[PBE0-D3(BJ)] gas-phase reaction Mg(dmae)2 → Mg(dmae) + dmae, dmae: 2-dimethylaminoethoxo: Mg-L bond length in the reactant (L = leaving ligand, bound through O) = 1.881 angstrom, Mg-L bond length in the reactant (L = leaving ligand, bound through N) = 2.178 angstrom, total Wiberg-Mayer bond index to the leaving ligand = 0.35, net Bader charge on the leaving group in the reactant = -0.86 e, electronic dissociation energy with fragments kept at their geometries in the reactant = 502 kJ/mol
[PBE0-D3(BJ)] gas-phase reaction MgCp(OH) → MgCp + OH: Mg-L bond length in the reactant (L = leaving ligand, bound through O) = 1.790 angstrom, total Wiberg-Mayer bond index to the leaving ligand = 0.36, relaxed force constant of the bond that breaks = 223 N/m, net Bader charge on the leaving group in the reactant = -0.88 e, electronic dissociation energy with fragments kept at their geometries in the reactant = 441 kJ/mol